{"compound": "monoclinic ZrO2", "space_group": "P21/c", "system": "Sc on Zr's site next to Sc on Zr's site, charge -1, spin 1/2, about C1 symmetry, nucleus: Sc with 7 O at 2.06 to 2.27 Å, part of the defect, 2.15 Å from the atom with the most spin", "method": "DD-PBE0 on HSE06 geometries", "remark": "this charge is never the stable one", "integrated spin magnetization in the atom's Voronoi volume [electrons]": -0.011}